Crystal, Symmetry, Functional, Result
Na2ZnSi2O6, #15, r2SCAN, mean Bader basin volume (Na) 9.1 Å³; mean Bader basin volume (Zn) 11.4 Å³; mean Bader basin volume (Si) 2.8 Å³; mean Bader basin volume (O) 18.1 Å³
Sr3Ce2UP6, #12, r²SCAN+rVV10, mean Bader basin volume (Sr) 19.4 Å³; mean Bader basin volume (Ce) 20.5 Å³; mean Bader basin volume (U) 20.4 Å³; mean Bader basin volume (P) 32.9 Å³
Tl6MoBr12, #2, r²SCAN+rVV10, mean Bader basin volume (Tl) 28.6 Å³; mean Bader basin volume (Mo) 13.9 Å³; mean Bader basin volume (Br) 35.0 Å³
Ag2SnTe3, #44, r²SCAN+rVV10, mean Bader basin volume (Ag) 25.3 Å³; mean Bader basin volume (Sn) 27.1 Å³; mean Bader basin volume (Te) 39.9 Å³
Sr4GaAs4, #137, r²SCAN+rVV10, mean Bader basin volume (Sr) 20.4 Å³; mean Bader basin volume (Ga) 15.2 Å³; mean Bader basin volume (As) 40.9 Å³
K2AgAl3F12, #166, r2SCAN, mean Bader basin volume (K) 21.8 Å³; mean Bader basin volume (Ag) 18.3 Å³; mean Bader basin volume (Al) 3.0 Å³; mean Bader basin volume (F) 14.3 Å³
SrPaUS6, #163, r²SCAN+rVV10, mean Bader basin volume (Sr) 20.2 Å³; mean Bader basin volume (Pa) 18.8 Å³; mean Bader basin volume (U) 18.4 Å³; mean Bader basin volume (S) 32.6 Å³
LaYSe3, Pmmn, r²SCAN+rVV10, mean Bader basin volume (La) 22.3 Å³; mean Bader basin volume (Y) 14.9 Å³; mean Bader basin volume (Se) 32.3 Å³